DFT results

PBEsol run on CaAl2O4 in P21/m, Hg substituting for Al (site 2 of 2), 1 in 16 finished: net spin magnetic moment per cell = 1 μ_B, max. atomic spin moment ms = 0.251 μ_B
OFR2 run on Pt4SSe5Te2 in Pm, monoclinic, neutral tellurium vacancy defect (VTe) (site 2 of 2), supercell size: 24 atoms finished: density of states N(E) averaged over approximately EF ± 0.4 eV = 0.332 states/eV per atom
SevenNet-l3i5 (machine-learned potential) run on BaSr3Sb2O in I4mm, F substituting for O, 1 in 5 finished: substitution energy E_sub = -0.22 eV
PET-OMat-S (machine-learned potential) run on TiTa2NbC4 in P4/mmm, tetragonal finished: second-order elastic constant C44 = 142.4 GPa, ν_VRH = 0.248, polycrystalline longitudinal sound velocity = 7.133 km/s, polycrystalline transverse sound velocity = 4.128 km/s, Debye temperature from elastic constants = 612.4 K
PBEsol run on lutetium(III) fluoride in Pm-3m, cubic, hafnium-on-lutetium substitution (HfLu), 1-in-8 replacement (remark: doubtful: the moment doesn't fit the electron count, so bands are partly filled on this k-mesh) finished: net spin magnetic moment per cell = 0.841 μ_B, max. atomic spin moment ms = 0.296 μ_B
PET-MAD-S 1.6 (machine-learned potential) run on BaScAuTe3 in Cmcm, orthorhombic finished: average volume per atom = 30.5 A^3/atom
LDA run on LaCu2BiO2Se2 in P4mm, tetragonal, indium-on-bismuth substitution (InBi), 1-in-4 replacement (remark: doubtful: it includes the strain energy of another functional's geometry) finished: substitution energy E_sub = -0.07 eV
AM05 run on SrCl4 in P-1, triclinic, tellurium-on-chlorine substitution (TeCl) (site 3 of 4), 1-in-24 replacement (remark: doubtful: it includes the strain energy of another functional's geometry) finished: substitution energy E_sub = 0.64 eV
r2SCAN+rVV10+SOC run on NbPt2 in I4/mmm, tetragonal, (110) surface plane, film 7.2 angstroms in thickness (remark: doubtful: it includes the strain energy of another functional's geometry) finished: surface energy = 2.13 J/m^2
r2SCAN run on Cu2MnGeSe4 in I-42m, tetragonal, neutral selenium-on-germanium antisite (SeGe), supercell size: 32 atoms finished: average outward breathing displacement of the defect's nearest neighbours = 0.186 Å, maximum atomic displacement in the host lattice = 0.188 Å
LDA run on GeSi4C2 in Cm, monoclinic, neutral silicon vacancy defect (VSi) (site 4 of 8), 42-atom cell, μi = μi(pure element) (remark: doubtful: it includes the strain energy of another functional's geometry) finished: defect formation energy = 0.42 eV
PBEsol run on Nb2W4PtAl in Pm, monoclinic finished: computed energy gap = 0.00 eV
LDA run on ScCr2AlS6 in R3 finished: max. atomic spin moment ms = 2.667 μ_B
HSE06 run on TiRuRhAl in F-43m, cubic, silicon-on-aluminum substitution (SiAl), 1-in-8 replacement finished: substitution energy E_sub = 0.68 eV
HSE06 run on Ca3YZr2N6, (010) film, about 10 Å thick ({11-20} on the underlying hexagonal axes), with Cd for the outermost Ca finished: density of states N(E) averaged over approximately EF ± 0.2 eV = 0.416 states/eV per atom
rev-vdW-DF2 run on La4Ni3Sb8 in Fmm2, orthorhombic, lead-on-antimony substitution (PbSb) (site 3 of 3), 1-in-16 replacement (remark: doubtful: it includes the strain energy of another functional's geometry) finished: substitution energy E_sub = 1.03 eV
HSE06 run on Li2TlI3 in P-4m2, tetragonal finished: VRH shear modulus G = 5.04 GPa, polycrystalline Young's modulus (Hill) = 13.67 GPa, second-order elastic constant C11 = 28.37 GPa, second-order elastic constant C12 = 6.91 GPa, second-order elastic constant C13 = 11.53 GPa, second-order elastic constant C33 = 26.37 GPa
rSCAN run on LiAgAl2S4 in I-4 finished: reciprocal of the direction-averaged inverse hole effective mass = 1.582 mₑ
SOGGA run on Y3GeTe2 in Immm, neutral Y vacancy (site 1 of 2), 30-atom cell, from the pure elements (remark: doubtful: it includes the strain energy of another functional's geometry) finished: defect formation energy = 2.91 eV
PBEsol run on Ba4PdAu in C2/c, monoclinic, (001) surface plane, film 12.7 angstroms in thickness finished: vacuum work function = 2.41 eV
SCAN run on LiFeSnPbO6 in R3, rhombohedral (remark: doubtful: the run may have ended in a false, metastable or unconverged electronic or spin state) finished: density of states N(E) averaged over approximately EF ± 0.4 eV = 0.196 states/eV per atom, spin polarization near the Fermi level = -43.84 %, max. atomic spin moment ms = 1.442 μ_B
r2SCAN run on protactinium(IV) chloride in I4_1/amd, tetragonal, (001) surface plane, film 7.5 angstroms in thickness finished: VBM depth below vacuum = 5.17 eV
PBEsol+DMFT run on MoSi2C3 in P6_3mc, hexagonal, neutral silicon-on-molybdenum antisite (SiMo), supercell size: 48 atoms finished: largest persistent d-electron local moment in the paramagnet = 0.249 μ_B, largest instantaneous d-shell magnetic moment = 1.752 μ_B
PET-OMAD-S (machine-learned potential) run on Pd2InGa in P6_3/mmc, hexagonal finished: average volume per atom = 16.8 A^3/atom
LDA run on Mo2SiGe3 in Cm, monoclinic, (010) surface plane, film 9.8 angstroms in thickness (remark: doubtful: it includes the strain energy of another functional's geometry) finished: surface energy = 2.48 J/m^2
HSE06 run on MgPtIn in F-43m, cubic, (110) surface plane, film 13.4 angstroms in thickness finished: vacuum work function = 3.94 eV
MGGAC run on La3Zn2Ga in P4/mmm, tetragonal finished: density of states N(E) averaged over approximately EF ± 0.4 eV = 0.873 states/eV per atom
PBEsol run on Ba2AuP in R-3m, rhombohedral, neutral phosphorus vacancy defect (VP), supercell size: 28 atoms (remark: doubtful) finished: net spin magnetic moment per cell = 1.003 μ_B
SOGGA11 run on Ti3Ta4SiC4 in P3m1, trigonal, hafnium-on-tantalum substitution (HfTa) (site 1 of 4), 1-in-16 replacement (remark: doubtful: it includes the strain energy of another functional's geometry) finished: substitution energy E_sub = -0.51 eV
GAM run on SrNiSiN in P4/nmm, tetragonal, carbon-on-nitrogen substitution (CN), 1-in-8 replacement (remark: doubtful: it includes the strain energy of another functional's geometry) finished: substitution energy E_sub = 2.73 eV
rev-vdW-DF2 run on PbB2O3F2 in P31m, trigonal finished: computed minimum direct energy gap = 5.410 eV
r2SCAN run on LiLa2RuO6 in P2_1/c, monoclinic, neutral lanthanum-on-ruthenium antisite (LaRu), 40-atom cell, μi = μi(pure element) (remark: not the ground state) finished: defect formation energy = 0.67 eV